Simulation summary

Mg2GeSiO6 (R3); PBE; calculated widest band gap in the vicinity of the Fermi level 4.408 eV; calculated electronic gap between occupied and empty levels 4.408 eV
TaSi2C2Sn(11-20) surface (P3m1), 9.3 Å film; PBE; workfunction 4.46 eV
BiBa4Sb (I4mm); PET-MAD-S 1.6 (machine-learned potential); softest optical mode frequency at q = 0 (negative if unstable) 46.70 1/cm
B3N2P (P3m1); MACE-MPA-0 (machine-learned potential); bulk modulus B 260 GPa
δ-MoN (P63mc), point defect In_{Mo} (site 1 of 2), 1 in 16; PBEsol; substitution energy E_sub 3.95 eV
antifluorite Li2S (Fm-3m), neutral point defect H_{i}, 48-atom cell; PBEsol (remark: doubtful: differences from other cells or methods may come from unequal k-meshes, smearings or other settings); maximum local spin moment 0.179 Bohr magnetons
Ta2O5 (Pmmn); HSEsol; calculated widest band gap in the vicinity of the Fermi level 3.499 eV; calculated electronic gap between occupied and empty levels 3.499 eV; vs observed: Ta2O5 (phase not stated): band gap 3.9 eV
Zr6CN5(100) surface (C2/m), 14.5 Å film; PW91; electronic density of states near the Fermi level (within about 0.2 eV) 0.350 states/eV per atom
Fe6LiGe4(10-11) surface (R-3m), 8.4 Å film; r2SCAN (remark: not the ground state); magnetization M 1.21 Bohr magnetons per atom
ordered Sc0.5In0.5N, (110) thin film, about 9 Å thick ({100} on the underlying cubic axes), with Ga for the outermost Sc; PBE (remark: doubtful); workfunction 4.52 eV
Si3As3N(0001) surface (P63/m), 9.6 Å film; HSE06@PBE; ionization potential 5.58 eV
BiIn(110) surface (F-43m), 14.5 Å film; PBE; mean NN distance 2.954 angstrom; slab thickness d between the centres of the outermost atoms 12.76 angstrom; separation of the closest pair of atoms 2.942 angstrom